First-principles data

1. aqueous [La(C3H2O4)2(H2O)7]⁻, tricapped trigonal prismatic, singlet, ligand bound by 2 carboxyl O; ligand, in any protonation state: malonate: B3LYP-D4/C-PCM with no outer waters highest harmonic wavenumber 3821 cm-1
2. GaF3(01-12) with an extra GaF3 formula unit, reaction Ga* + F* + Zn(C2H5)2(g) → Ga(C2H5)* + ZnF(C2H5)(g) at the added Ga atom (originally bonded to 6 F), 2.01 nm² slab cell: ωB97M-V//r2SCAN+rVV10 (remark: not checked against measurements) reaction energy of the ligand's uptake -0.81 eV
3. Mo2C in Pbcn, K on Mo's site, rich limits set by the pure elements or spontaneous vacancies, ignoring other compounds: r2SCAN (remark: not checked against measurements) solution energy (Mo-rich, K from bulk K) 5.74 eV, solution energy (C-rich, K from bulk K) 5.49 eV
4. InAl3P4 in P-43m, Mn on In's site, an ordered alloy, with the pure elements as reservoirs: r2SCAN with HSE06 band edges (remark: not checked against measurements) formation energy with Fermi level in mid gap 0.33 eV, most stable charge with Fermi level in mid gap -1 e
5. (0001) face of wurtzite-structure ZnO after hydroxylation, carrying 5.6 OH bridges per nm², C atom (in C4H10Ga; bonded to 2 H, C and Ga; one of 2 alike) of reacted GaEt3 (split into C4H10Ga (on O) and C2H5 (on Zn)), surface coverage 0.92 nm⁻²: HSE06 ΔSCF on r2SCAN+rVV10 geometries (remark: not checked against measurements; the slab has an unscreened polarization field; other products may be lower) core-level C 1s binding-energy shift (relative to C bonded to 2 H, C and Ga in gaseous GaEt3) -2.75 eV
6. (0001) surface of β-Si3N4 covered with NH2 (6.0 nm⁻²) and NH (6.0 nm⁻²), reaction N-H* + Cu(hfac)(vtms) → N-Cu(vtms)* + Hhfac (first ligand exchange; vtms = vinyltrimethylsilane), A_cell = 1.50 nm²: r2SCAN+rVV10 zero-point correction to the adsorption energy before reaction -0.01 eV, zero-point correction to the reaction energy (from the separated reactants to the separated products) -0.02 eV
7. CHCHCHCHCC/Rh(100): optB88-vdW//rev-vdW-DF2 (remark: the same calculation in rev-vdW-DF2 missed its lab check) formation energy (against CH4(g) and H2(g)) 5.34 eV
8. *CH3CHNHCH3 → *CH3CNHCH3 + *H on the Co/Si-terminated CoSi2(110) facet: harmonic transition-state theory on r2SCAN+rVV10//rev-vdW-DF2 (remark: the same calculation in rev-vdW-DF2 missed its lab check on barriers) log10 of the forward rate constant in s⁻¹ (200 °C) 2.7, log10 of the forward rate constant in s⁻¹ (300 °C) 4.4, log10 of the forward rate constant in s⁻¹ (400 °C) 5.7, log10 of the backward rate constant in s⁻¹ (300 °C, per site at unit coverages) 7.7
9. metal-insulator-metal stack (amorphous Ta2O5, TiN(001) electrodes, O excess of 5.2 atoms/nm²), Ta atom (bonded to 5 O at 1.83 to 2.14 Å; 2.4 Å from the defect's centre; 3.3 Å into the amorphous Ta2O5 from the electrode's outer plane) at an O vacancy (1.9 Å into the amorphous Ta2O5 from the electrode's outer plane) in a stack: r2SCAN ΔSCF (remark: atoms' shifts narrowly missed their lab check; one small model of the interface; a lower structure may be missing; a final state screened by an electron from the metal, up to 1 eV under the poorly screened one; the oxide's binding energies are probably too high) difference of the Ta 4f binding energy from that of gaseous TaF5 (the solid's counted from the Fermi level, and the gas's from the vacuum level) -10.27 eV
10. amorphous phase of In-Ga-Zn-O with 1:4:1 cation stoichiometry, O atom (bonded to 1 In and 2 Ga; 3.46 Å from the defect) at interstitial H (charge -1; as a hydroxyl; nearest metals Ga at 2.5 Å, Ga at 2.6 Å, In at 2.8 Å, Ga at 2.8 Å and Ga at 3.6 Å): r2SCAN (remark: such values missed their lab check; a learned potential made the glass; metals trap two of the electrons, and in HSE06 such forms are almost never as stable as charge +1) quadrupole coupling C_Q of ¹⁷O 4.59 MHz, field-gradient asymmetry η 0.77
11. ordered Ga0.875Al0.125As in F-43m, Mg at an interstitial site (Mg_{i}), atomically ordered alloy: r2SCAN with HSE06 band edges + a hydrogenic model with r2SCAN's band mass (remark: a lower state may be missing; spin-orbit coupling matters here, and is left out) transition level above valence band (+2/+1) 1.46 eV, transition level below conduction band (+2/+1) 0.03 eV, transition level above valence band (+1/0) 1.48 eV, transition level below conduction band (+1/0) 0.01 eV
12. the aqueous cleavage of the In-O bond of In(OH)2(H2O)-OSn(OH)3 (a cluster model of an oxide of In, Ga, Zn or Sn, such as IGZO or ITO) by HF, 3 further explicit waters, etchant at 1 mol/L, a path on which the metal first binds the new group: LC-ωPBE-D3(BJ)/SMD//B3LYP-D4 (remark: this method missed its lab check; a structure keeps a stray imaginary mode; includes the metal's uptake of water; the metal may hold too few waters; forms with a further bridge, which can be much lower, were left out) Gibbs energy of the product complex relative to the separated reactants (25 °C) -84.9 kJ/mol
13. amorphous In-Ga-Zn oxide (In:Ga:Zn = 1:1:4), Ga atom (bonded to 4 O; 2.90 Å from the defect) at interstitial H (charge -1; as a hydroxyl; nearest metals Ga at 2.5 Å, Zn at 2.6 Å, Zn at 2.6 Å, Zn at 2.9 Å and Ga at 2.9 Å): LAK on r2SCAN geometries (remark: such values missed their lab check; a learned potential made the glass; it may ionize in a larger cell; metals trap two of the electrons, and in HSE06 such forms are almost never as stable as charge +1) quadrupole coupling C_Q of ⁷¹Ga 8.6 MHz
14. pristine Mo(100) after an uptake of 5.1 S atoms nm⁻², recoil ejection of Mo from the surface, surface-normal outward recoil, Mo with 9 Mo-Mo / 2 Mo-S bonds to the surface, 1.06 Å below the topmost atom, lateral cell 0.79 nm², 0 K: r2SCAN mean length of its Mo-Mo bonds to the surface (before the kick) 2.93 Å, mean length of its Mo-S bonds to the surface (before the kick) 2.46 Å, Bader charge of the kicked Mo (before the kick) 0.32 e, mean Bader charge of the Mo bonded to it (before the kick) 0.20 e, mean Bader charge of the S bonded to it (before the kick) -0.97 e
15. CO adsorbed on Ni/Si-terminated NiSi(111) precovered with 8.6 CO per nm², 1.16 nm² cell: rev-vdW-DF2 (remark: this method missed its lab check on clean surfaces; the layer rearranges into a higher form than its reference, and a lower one may exist) adsorption energy (negative if bound) -0.47 eV, change in adsorption energy from the clean surface (positive if weaker) 0.55 eV
16. Si0.5Ge0.5(100) dimer row with OH on Si and H on Ge in every dimer, alternating side to side, band of the O-H stretch of OH bonded to Si (one mode per cell) at the reacting site after the step O-H* + Hf(NMe2)4 → O-Hf(NMe2)3* + HNMe2, 1.2 nm² per periodic cell: PBEsol (remark: not checked against measurements; one random arrangement of the alloy; the product may have lower forms; rough, from few k-points) infrared intensity (per cell, summed over both in-plane directions) 520 km/mol
17. α-Al2O3 in R-3c, Ta on Al's site, net spin 1 μB at charge +1 and 2 μB at charge 0: HISS (remark: such barriers missed their lab check, and real ones can be far lower) classical capture barrier from the configuration-coordinate curves (electron capture at charge +1) 0.91 eV, Marcus capture barrier (electron capture at charge +1) 0.88 eV
18. Ru2Al3 in I4/mmm, Hf migration by the vacancy mechanism, starting from Hf on Ru's site and a vacancy of Ru, whose lowest pair has Hf moved to Al's site: r2SCAN Bader charge of Hf (in the lowest state) 1.52 e, magnetic moment of Hf (in the lowest state) 0 μB, relaxation volume (in the lowest state) 8.8 Å³, shortest Hf-Ru distance (in the lowest state) 2.64 Å, shortest Hf-Al distance (in the lowest state) 2.79 Å
19. Ge on Zn's site with added H near the interface of amorphous HfO2 on amorphous InGaZn4O7, 1.7 Å into the amorphous InGaZn4O7 from interface 1: HSE06 (remark: one site in one model) net spin moment (charge state +3) 0.00 μB
20. SiH2I2* → SiH2I* + I* on Mo3Si(110), Si-terminated, 3.7 N(CH3)2 nm⁻² precoverage, slab cell with a surface area of 1.35 nm²: harmonic transition-state theory on RPBE//rev-vdW-DF2 (remark: the layer rearranges into a higher form than its reference, and a lower one may exist; the search may have missed a lower arrangement of the layer; the reactant is unbound in this method, so this means little) log10 of the forward rate constant in s⁻¹ (200 °C) 11.2, log10 of the forward rate constant in s⁻¹ (300 °C) 11.4, log10 of the forward rate constant in s⁻¹ (400 °C) 11.6
21. ZrB2 in P6/mmm, Rh replacing B (Rh_{B}), Δμi ≤ 0 and vacancy E_f ≥ 0 as the only bounds on the rich limits, no limits from other compounds: RPBE on r2SCAN geometries (remark: not checked against measurements; may not be converged with the cell's size) solution energy (Zr-rich, Rh from bulk Rh) 2.57 eV, solution energy (B-rich, Rh from bulk Rh) 4.07 eV
22. TaHBr4 + SiH4 → TaH2Br3 + SiH3Br (gas-phase ligand exchange): CCSD(T)//ωB97X-D3(BJ) (remark: not checked against measurements) reaction enthalpy at 298 K 62.2 kJ/mol
23. Cu_6 cluster on the clean IrO2(110) surface, lowest-energy structure lying parallel to the surface: r2SCAN+rVV10 (remark: the thin slab distorts) shortest Cu-Cu distance within the cluster 2.40 Å, shortest distance to a surface O atom 1.94 Å, net Bader charge on the cluster 2.34 e, net Hirshfeld spin moment on the cluster 0.0 μB, adhesion energy against the free cluster frozen in this shape (positive if bound) 14.42 eV
24. transformation of SiH2(NH2)(SiH3) plus H2O2 into SiH2(NH2)(OSiH3) plus H2O under aqueous conditions, non-ionized species at 1 mol·L⁻¹ in pure water, solvent not modeled explicitly: ωB97M-V/C-PCM//B3LYP-D4 (remark: checked against only a few measurements) Gibbs energy of reaction at 25 °C -536.7 kJ/mol